Calculated properties

Calculations on ScZrAl2 [Amm2, No. 38] with r²SCAN yield a mean net atomic charge of Sc from Bader analysis of 1.34 e, a mean net atomic charge of Zr from Bader analysis of 0.82 e and a mean net atomic charge of Al from Bader analysis of -1.08 e.

Calculations on C4H10N2O [P2_1/c, No. 14] with r2SCAN+rVV10 yield a mean net atomic charge of C from Bader analysis of 0.60 e, a mean net atomic charge of H from Bader analysis of 0.15 e, a mean net atomic charge of O from Bader analysis of -1.30 e and a mean net atomic charge of N from Bader analysis of -1.32 e.

Calculations on C28H22N2O18Sm2 [P-1, No. 2] with r2SCAN+rVV10 yield a mean net atomic charge of N from Bader analysis of -1.38 e, a mean net atomic charge of H from Bader analysis of 0.30 e, a mean net atomic charge of Sm from Bader analysis of 2.33 e, a mean net atomic charge of C from Bader analysis of 0.51 e and a mean net atomic charge of O from Bader analysis of -1.27 e.

Calculations on PdGe4 [Ccce] with r²SCAN yield a mean net atomic charge of Pd from Bader analysis of -0.60 e and a mean net atomic charge of Ge from Bader analysis of 0.15 e.

Calculations on CaAu4Al8Si [P4mm, No. 99] with r²SCAN yield a mean net atomic charge of Ca from Bader analysis of 1.43 e, a mean net atomic charge of Au from Bader analysis of -3.52 e, a mean net atomic charge of Al from Bader analysis of 1.82 e and a mean net atomic charge of Si from Bader analysis of -1.95 e.

Calculations on Ag3Au2Sn [Fddd, No. 70] with r²SCAN yield a mean net atomic charge of Ag from Bader analysis of 0.09 e, a mean net atomic charge of Au from Bader analysis of -0.40 e and a mean net atomic charge of Sn from Bader analysis of 0.54 e.

Calculations on LiAc2RuO6 [C2/m, No. 12] with r²SCAN yield a mean net atomic charge of Li from Bader analysis of 0.90 e, a mean net atomic charge of Ac from Bader analysis of 2.29 e, a mean net atomic charge of Ru from Bader analysis of 2.05 e and a mean net atomic charge of O from Bader analysis of -1.26 e.

With r2SCAN+rVV10, we obtain for K2UI8 [C2/m] a mean net atomic charge of K from Bader analysis of 0.85 e, a mean net atomic charge of U from Bader analysis of 2.01 e and a mean net atomic charge of I from Bader analysis of -0.46 e.

Calculations on Sr2Zn4In3Sn [P-4m2, No. 115] with r²SCAN yield a mean net atomic charge of Sr from Bader analysis of 1.39 e, a mean net atomic charge of Zn from Bader analysis of -0.30 e, a mean net atomic charge of In from Bader analysis of -0.38 e and a mean net atomic charge of Sn from Bader analysis of -0.44 e.

With r²SCAN, we obtain for Sc3Au4Zn2Ga2 [P-3m1, No. 164] a mean net atomic charge of Sc from Bader analysis of 1.65 e, a mean net atomic charge of Au from Bader analysis of -1.40 e, a mean net atomic charge of Zn from Bader analysis of 0.29 e and a mean net atomic charge of Ga from Bader analysis of 0.05 e.

With r2SCAN+U, we obtain for clinopyroxene LiGe2VO6 a mean net atomic charge of Li from Bader analysis of 0.91 e, a mean net atomic charge of Ge from Bader analysis of 2.49 e, a mean net atomic charge of V from Bader analysis of 2.00 e and a mean net atomic charge of O from Bader analysis of -1.32 e.

With r²SCAN, we obtain for low-temperature trilithium arsenate a mean net atomic charge of Li from Bader analysis of 0.90 e, a mean net atomic charge of As from Bader analysis of 2.81 e and a mean net atomic charge of O from Bader analysis of -1.38 e.

Calculations on Ni5RuPt6 [Immm, No. 71] with r²SCAN yield a mean net atomic charge of Ni from Bader analysis of 0.42 e, a mean net atomic charge of Ru from Bader analysis of 0.42 e and a mean net atomic charge of Pt from Bader analysis of -0.42 e.

With r2SCAN+rVV10, we obtain for Na2S·5H2O [Cmcm, No. 63] a mean net atomic charge of Na from Bader analysis of 0.89 e, a mean net atomic charge of O from Bader analysis of -1.26 e, a mean net atomic charge of H from Bader analysis of 0.58 e and a mean net atomic charge of S from Bader analysis of -1.31 e.

With r²SCAN, we obtain for La3Tl [Pm-3m, No. 221] a mean net atomic charge of La from Bader analysis of 0.60 e and a mean net atomic charge of Tl from Bader analysis of -1.80 e.

Calculations on cesium tetragermanate [P6_3/m, No. 176] with r²SCAN yield a mean net atomic charge of Cs from Bader analysis of 0.88 e, a mean net atomic charge of Ge from Bader analysis of 2.52 e and a mean net atomic charge of O from Bader analysis of -1.32 e.

Calculations on Y11Mn12C18 [I-43m, No. 217] with r²SCAN yield a mean net atomic charge of Y from Bader analysis of 1.82 e, a mean net atomic charge of Mn from Bader analysis of 0.53 e and a mean net atomic charge of C from Bader analysis of -1.46 e.

With r2SCAN+U, we obtain for MnPd3O6 [Cmmm, No. 65] a mean net atomic charge of Mn from Bader analysis of 1.62 e, a mean net atomic charge of Pd from Bader analysis of 1.31 e and a mean net atomic charge of O from Bader analysis of -0.92 e.

Calculations on RhCu2Zn3 [Cmmm, No. 65] with r²SCAN yield a mean net atomic charge of Rh from Bader analysis of -0.59 e, a mean net atomic charge of Cu from Bader analysis of -0.11 e and a mean net atomic charge of Zn from Bader analysis of 0.27 e.

With r²SCAN, we obtain for Hf4InC2S [P-6m2, No. 187] a mean net atomic charge of Hf from Bader analysis of 1.74 e, a mean net atomic charge of In from Bader analysis of -0.93 e, a mean net atomic charge of C from Bader analysis of -2.30 e and a mean net atomic charge of S from Bader analysis of -1.42 e.

With r²SCAN, we obtain for TaMo2Fe9 [R-3m, No. 166] a mean net atomic charge of Ta from Bader analysis of 1.17 e, a mean net atomic charge of Mo from Bader analysis of 0.33 e and a mean net atomic charge of Fe from Bader analysis of -0.20 e.

Calculations on gehlenite (C2AS) with r²SCAN yield a mean net atomic charge of Ca from Bader analysis of 1.64 e, a mean net atomic charge of Al from Bader analysis of 2.55 e, a mean net atomic charge of Si from Bader analysis of 3.32 e and a mean net atomic charge of O from Bader analysis of -1.67 e.

Calculations on Fe2TiSn [P4/mmm, No. 123] with r²SCAN yield a mean net atomic charge of Fe from Bader analysis of -0.27 e, a mean net atomic charge of Ti from Bader analysis of 1.22 e and a mean net atomic charge of Sn from Bader analysis of -0.68 e.

Calculations on Sr3Mg3Ag8 [Immm, No. 71] with r²SCAN yield a mean net atomic charge of Sr from Bader analysis of 1.38 e, a mean net atomic charge of Mg from Bader analysis of 1.21 e and a mean net atomic charge of Ag from Bader analysis of -0.97 e.